Q: What does DD-PBE0 on HSE06 geometries give for Cu on B's site in BN in F-43m (charge 0, spin 1, about C2v symmetry, nucleus: Cu with 4 N at 1.79 to 1.82 Å, part of the defect and with the most spin) (remark: transition-metal guests' couplings missed their lab check; the orbital term is left out, and may be large)?
A: The axial ⁶³Cu hyperfine coupling b (A∥ = a + 2b) is 52.3 MHz.

Q: What does hybrid DFT (HSE06) give for the S-Cu pair (S_O–Cu_i) in monoclinic hafnium oxide (charge +2, spin 1/2, on the O site with 3 Hf at a mean 2.08 Å, about C1 symmetry, nucleus: Cu with 3 O at 1.91 to 1.95 Å, 1 S at 2.25 Å and 2 Hf at 2.60 to 2.61 Å, part of the defect and with the most spin) (remark: transition-metal guests' couplings missed their lab check; the orbital term is left out, and may be large)?
A: The axial ⁶³Cu hyperfine coupling b (A∥ = a + 2b) is -230 MHz.